Computed values

| formula | space group | system | functional | remark | log10 of the vacancy-to-host-atom ratio at which half of the phosphorus is trapped at 100 °C | log10 of the vacancy-to-host-atom ratio at which half of the phosphorus is trapped at 400 °C | log10 of the vacancy-to-host-atom ratio at which half of the phosphorus is trapped at 800 °C |
|---|---|---|---|---|---|---|---|
| Ni2Al3 | P-3m1 | phosphorus trapped by the nickel vacancy | r2SCAN+rVV10 on rescaled r2SCAN geometries | not checked against measurements | -13.5 | -7.6 | -4.9 |
| IrSi | Pnma | P trapped at a vacancy of Ir | PBEsol on rescaled r2SCAN geometries | not checked against measurements; the lowest interstitial has a host atom off its site, which may take a high barrier to reach; in the undisturbed crystal it would dissolve less, bind to vacancies more strongly and perhaps move faster | -26.1 | -14.4 | -8.9 |
| WC | P-6m2 | P trapped at a vacancy of C | PBEsol on rescaled r2SCAN geometries | not checked against measurements; the small cell strains the interstitial, raising its energy | -99.6 | -55.0 | -34.3 |